Task: estimate the SevenNet-l3i5+D3(BJ) (machine-learned potential) result for lithium gallate (P4/mmm) (uniaxial strain ε = -1.6% along [001]).
Answer: softest optical mode frequency at q = 0 (negative if unstable) 54.60 cm⁻¹

Task: estimate the EAM (force field) result for Cu₃Co (Pmm2).
Answer: softest optical mode frequency at q = 0 (negative if unstable) 104.9 cm⁻¹

Q: What does MACE-MPA-0 (machine-learned potential) give for ordered Mg₀.₅Zn₀.₅Se (P3m1) (uniaxial strain ε = -0.5% along [11̄00])?
A: The softest optical mode frequency at q = 0 (negative if unstable) is 51.42 cm⁻¹.

Task: estimate the GGA-PBE result for MgAgAs-type NiLuSb.
Answer: softest optical mode frequency at q = 0 (negative if unstable) 153.0 cm⁻¹

Task: estimate the PET-OMat-S (machine-learned potential) result for zirconium silicate (F4̄3m) (pressure: 5 GPa).
Answer: softest optical mode frequency at q = 0 (negative if unstable) -116.5 cm⁻¹

Task: estimate the GGA-PBE result for δ-titanium hydride (Fm3̄m).
Answer: softest optical mode frequency at q = 0 (negative if unstable) 1113 cm⁻¹

Q: What does GGA-PBEsol give for AgCuPdGe (F-43m)?
A: The softest optical mode frequency at q = 0 (negative if unstable) is 121.1 cm⁻¹.

Q: What does GGA-PBEsol give for GaCu₂ScO₄ (P3̄m1) (uniaxial strain ε = +0.8% along [0001])?
A: The softest optical mode frequency at q = 0 (negative if unstable) is 46.92 cm⁻¹, the average high-frequency dielectric constant is 6.088 and the zero-frequency electronic refractive index (directional average) is 2.467.

Task: estimate the GGA-PBEsol result for SnGa₄SiO₁₀ (Amm2) (at the lattice parameters of Al₄SnSiO₁₀).
Answer: softest optical mode frequency at q = 0 (negative if unstable) 51.91 cm⁻¹

Task: estimate the MACE-MPA-0 (machine-learned potential) result for Ba₂ZnAsBi (Ima2).
Answer: softest optical mode frequency at q = 0 (negative if unstable) 38.44 cm⁻¹

Task: estimate the SevenNet-0 (machine-learned potential) result for delafossite RhCuO₂ (biaxially strained by +3% in the (0001) plane).
Answer: softest optical mode frequency at q = 0 (negative if unstable) 94.91 cm⁻¹

Q: What does GGA-PBE give for WMoO6 (P4mm)?
A: The softest optical mode frequency at q = 0 (negative if unstable) is -354.9 cm⁻¹.